Computed values

1. Mo$_3$P (I$\bar{4}$2m): optB88-vdW//rev-vdW-DF2 (remark: not checked against measurements) harmonic enthalpy of formation at 298 K (from solid Mo and black phosphorus) -0.309 eV/atom
2. MoBr$_2$ (Cmce): r²SCAN+rVV10//rev-vdW-DF2 (remark: not checked against measurements) harmonic enthalpy of formation at 298 K (from solid Mo and Br2 gas at 1 bar) -0.973 eV/atom
3. VCl4 (P21/c): RPBE//rev-vdW-DF2 (remark: not checked against measurements; open d shells are described poorly without a U) harmonic enthalpy of formation at 298 K (from solid V and Cl2 gas at 1 bar) -1.128 eV/atom
4. Hf$_3$P$_2$ (Pnma): rev-vdW-DF2 (remark: not checked against measurements) harmonic enthalpy of formation at 298 K (from solid Hf and black phosphorus) -1.176 eV/atom
5. Nb3P (P42/n): r²SCAN+rVV10//rev-vdW-DF2 (remark: not checked against measurements) harmonic enthalpy of formation at 298 K (from solid Nb and black phosphorus) -0.740 eV/atom
6. VAl$_{10}$ (Fd$\bar{3}$m): optB88-vdW//rev-vdW-DF2 harmonic enthalpy of formation at 298 K -0.116 eV/atom
7. Hf2Al3 (Fdd2): optB88-vdW//rev-vdW-DF2 harmonic enthalpy of formation at 298 K -0.422 eV/atom
8. β-Nb$_3$Br$_8$: optB88-vdW//rev-vdW-DF2 (remark: not checked against measurements; open d shells are described poorly without a U) harmonic enthalpy of formation at 298 K (from solid Nb and Br2 gas at 1 bar) -1.245 eV/atom
9. RuBr$_3$ (P6$_3$/mcm): RPBE//rev-vdW-DF2 (remark: not checked against measurements; has imaginary modes; open d shells are described poorly without a U) harmonic enthalpy of formation at 298 K (from solid Ru and Br2 gas at 1 bar) -0.254 eV/atom
10. beta-TiCl$_3$: RPBE//rev-vdW-DF2 (remark: not checked against measurements; has imaginary modes; open d shells are described poorly without a U) harmonic enthalpy of formation at 298 K (from solid Ti and Cl2 gas at 1 bar) -1.529 eV/atom
11. WCl5 (C2/m): RPBE//rev-vdW-DF2 (remark: not checked against measurements; open d shells are described poorly without a U) harmonic enthalpy of formation at 298 K (from solid W and Cl2 gas at 1 bar) -0.746 eV/atom
12. VO$_3$ (C2/m): r²SCAN+rVV10//rev-vdW-DF2 (remark: not checked against measurements; has imaginary modes; open d shells are described poorly without a U) harmonic enthalpy of formation at 298 K (from solid V and O2 gas at 1 bar) -2.137 eV/atom
13. L12 Al3Sc (Pm-3m): optB88-vdW//rev-vdW-DF2 harmonic enthalpy of formation at 298 K -0.484 eV/atom
14. C40 VSi$_2$: RPBE//rev-vdW-DF2 harmonic enthalpy of formation at 298 K -0.453 eV/atom
15. ZnP$_4$ (P4$_1$2$_1$2): r²SCAN+rVV10//rev-vdW-DF2 (remark: not checked against measurements) harmonic enthalpy of formation at 298 K (from solid Zn and black phosphorus) -0.154 eV/atom
16. MoP (P$\bar{6}$m2): rev-vdW-DF2 (remark: not checked against measurements) harmonic enthalpy of formation at 298 K (from solid Mo and black phosphorus) -0.678 eV/atom
17. Nb2P5 (Pnma): r²SCAN+rVV10//rev-vdW-DF2 (remark: not checked against measurements) harmonic enthalpy of formation at 298 K (from solid Nb and black phosphorus) -0.664 eV/atom
18. ZrCl (R$\bar{3}$m): r²SCAN+rVV10//rev-vdW-DF2 (remark: not checked against measurements; its phonons are doubtful) harmonic enthalpy of formation at 298 K (from solid Zr and Cl2 gas at 1 bar) -1.584 eV/atom
19. MoBr$_3$ (P6$_3$/mcm): RPBE//rev-vdW-DF2 (remark: not checked against measurements; has imaginary modes; open d shells are described poorly without a U) harmonic enthalpy of formation at 298 K (from solid Mo and Br2 gas at 1 bar) -0.552 eV/atom
20. IrF$_4$ (Fdd2): rev-vdW-DF2 (remark: not checked against measurements; open d shells are described poorly without a U) harmonic enthalpy of formation at 298 K (from solid Ir and F2 gas at 1 bar) -1.414 eV/atom
21. TaCl$_4$ (C2/m): r²SCAN+rVV10//rev-vdW-DF2 (remark: not checked against measurements) harmonic enthalpy of formation at 298 K (from solid Ta and Cl2 gas at 1 bar) -1.610 eV/atom
22. TiF$_2$ (Fm$\bar{3}$m): rev-vdW-DF2 (remark: not checked against measurements; open d shells are described poorly without a U) harmonic enthalpy of formation at 298 K (from solid Ti and F2 gas at 1 bar) -2.834 eV/atom
23. fcc ScH$_2$: RPBE//rev-vdW-DF2 (remark: not checked against measurements) harmonic enthalpy of formation at 298 K (from solid Sc and H2 gas at 1 bar) -0.560 eV/atom
24. HgI2-type ZnCl$_2$: optB88-vdW//rev-vdW-DF2 (remark: not checked against measurements; has imaginary modes) harmonic enthalpy of formation at 298 K (from solid Zn and Cl2 gas at 1 bar) -1.334 eV/atom